Computed values

F_O defect in a-In-Ga-Zn-O with a cation ratio of In:Ga:Zn = 1:1:2, at an O site originally bonded to Ga at 1.82 Å, Zn at 1.96 Å, Zn at 1.97 Å by DD-PBE0 (remark: a learned potential made the glass; not checked against measurements; one site in one model) => Fermi level, counted upwards from the conduction band minimum, at which the ion takes two electrons and parts into a neutral O vacancy and a distant ion (charge +1) 0.06 eV
interstitial Ga in amorphous La2Si2O7, charge +3, Fermi level at mid-gap, mean over cells' lowest sites by r²SCAN+rVV10 on r²SCAN geometries (remark: not checked against measurements; a learned potential made the glass) => dissolution energy relative to bulk Ga -0.73 eV, E_sol vs. isolated Ga atom -3.76 eV
amorphous InGaZnO_x (In/Ga/Zn molar ratio 1/2/1), In atom (bonded to 5 O at 2.02 to 2.35 Å), defect-free, quenched sample 6 by LAK on r²SCAN geometries (remark: such values missed their lab check, which had only other elements; a learned potential made the glass) => ¹¹⁵In C_Q 170 MHz
B out-diffusion at the Al/Co-terminated CoAl(110) surface, 1.5 B atoms/nm², from its most stable site 2.15 to 4.3 Å deep to that up to 2.15 Å deep by RPBE on rescaled rev-vdW-DF2 geometries (remark: not checked against measurements; a whole plane shifted sideways, so it may depend on the slab's size; not the effective barrier, as the route passes a lower minimum that would trap the atom) => energy of the saddle point relative to the starting site, without zero-point energy 0.60 eV
Au in Fm-3m, F migration by the interstitial mechanism, at the highest saddle for diffusion in three dimensions, F next to 7 Au by r²SCAN => closest F-Au contact 2.26 Å, separation of the fluorine atom from the closest ideal F-neighboring gold lattice site 1.75 Å, F jump distance 1.78 Å
pristine TiC(100) surface, etch step CH3F(g) → CH3 (on 1 Ti) + F (on 1 Ti) (CH3F breaking its C-F bond), 1.21 nm² cell by r²SCAN+rVV10 => change in zero-point energy on adsorption, before reaction 0.04 eV, zero-point correction to ΔEr, infinitely separated reactants to product -0.11 eV
2H-stacked MoS2 (P63/mmc) in which bromine substitutes for 1.56% of the sulfur atoms (impurity density 5.8×10²⁰ cm⁻³), bulk layered crystal, periodic array of neutral dopants, at the undoped r2SCAN+rVV10 lattice, site symmetry m, no spin-orbit coupling by LAK on r²SCAN+rVV10 geometries (remark: not checked against measurements; another form is close in energy, and other methods may prefer it) => CBM weight on Br 1.6 %, CBM spin splitting (minority − majority) -0.003 eV
N* on Ru(0001) with 2.0 pre-adsorbed CH2CHCHCH2* per nm², 1.02 nm² cell by rev-vdW-DF2 => minimum bond length from adsorbed-species nitrogen to surface ruthenium 1.92 Å
α-quartz SiO2(0001) with 9.7 geminal silanols per nm², ordered monolayer of the aminosilane C10H16F9NSi (O-H* + R-SiMe2(NMe2) → O-SiMe2R* + HNMe2, R = 1H,1H,2H,2H-perfluorohexyl), 3.25 molecules per nm², 2 per cell by rev-vdW-DF2 (remark: this kind of calculation missed its lab check) => coating thickness t (highest atom of the surface before coating to highest atom of the monolayer, H ignored) 10.5 Å
InAl3As4 in P-43m, Zn on In's site, an ordered alloy, with the pure elements as reservoirs by r²SCAN with HSE06 band edges (remark: not checked against measurements) => formation energy with the Fermi level at midgap 0.19 eV, favoured charge state with the Fermi energy at the middle of the band gap -1 e
m-HfO2, (V_O–W_Hf) defect complex, on the O site with 4 Hf neighbours at a mean 2.20 Å, net spin 2 μB at charge 0 and 3 μB at charge -1, in a metastable form at charge -1 by HSE06 (remark: the host also self-traps holes; such values missed their lab check) => emission FWHM at 0 K for hole capture in charge state -1 0.46 eV
GaN/Si3N4 heterostructure formed on the polar surfaces of GaN, Si atom (bonded to 4 N at 1.70 to 1.89 Å; 2.8 Å from the defect's centre; 2.2 Å into the amorphous Si3N4 from the interface at the Ga face (0001) of GaN) at an N dangling bond (backed by two Si) (charge 0; spin moment 1 μB; 3.3 Å into the amorphous Si3N4 from the interface at the Ga face (0001) of GaN) in a stack by r²SCAN ΔSCF on HSE06 geometries (remark: atoms' shifts narrowly missed their lab check; one small model of the interface; the mean of any spin-split line; the frozen core made Si's shifts 12% too large in test molecules) => ΔBE (Si 2p, same atom, with defect minus without) -0.01 eV